DFT results

Formula  Symmetry  Case  Theory  Remark  Result
monoclinic HfO2  P21/c  Ca on Hf's site next to interstitial Li, charge 0, spin 1/2, about C1 symmetry, nucleus: O with 3 Hf at 2.11 to 2.15 Å and 1 O at 2.29 Å, 2.29 Å from the atom with the most spin  r²SCAN on HSE06 geometries  this charge is never the stable one  C_Q(¹⁷O) -6.00 MHz; spin-up minus spin-down electron count in the atom's Voronoi cell 0.379 electrons
hydroxylated α-Al2O3(1-102), with 4.1 terminal OH and 4.1 bridging OH per nm²  -  surface Al atom (bonded to 5 O, and to S of the adsorbate; 1.5 Å below the adsorbate-free surface's top heavy atom) beside reacted EtSH (split into C2H5S (on Al) and H (on O)), coverage 0.82 per nm²  r²SCAN ΔSCF on r²SCAN+rVV10 geometries  its lab check passed, but had no case like this; its calibration, in a metal, may not carry over; other products may be lower  Al 2p3/2 core-level binding energy (CLBE, from the surface's pre-adsorption vacuum level, aligned to one measured peak) 78.97 eV